DFT results

LiCoP$_3$O$_9$ (P1), element: Li / r2SCAN+U / hull distance of the fully Li-depleted structure: 70 meV per atom
Li$_2$Co$_2$(PO$_4$)(P$_2$O$_7$) (Cm), element: Li / r2SCAN+U / hull distance of the fully Li-depleted structure: 89 meV per atom
Li$_5$Mn$_3$F$_{12}$ (P-1), element: Li / r2SCAN+U / hull distance of the fully Li-depleted structure: 18 meV per atom
LiMn$_2$AsO$_6$ (R3), element: Li / r2SCAN+U / hull distance of the fully Li-depleted structure: 78 meV per atom
LiCrVO$_4$F (P-1), element: Li / r2SCAN+U / hull distance of the fully Li-depleted structure: 87 meV per atom
Li$_2$Co$_2$(SO$_4$)$_3$ (Fmm2), element: Li / r2SCAN+U / hull distance of the fully Li-depleted structure: 44 meV per atom
LiV$_2$O$_5$ (Cm), element: Li / r2SCAN+U / hull distance of the fully Li-depleted structure: 43 meV per atom
LiFeSiO$_4$ (Pc), element: Li / r2SCAN+U / hull distance of the fully Li-depleted structure: 326 meV per atom
Li$_2$Ni$_3$F$_{12}$ (R-3), element: Li / r2SCAN / hull distance of the fully Li-depleted structure: 30 meV per atom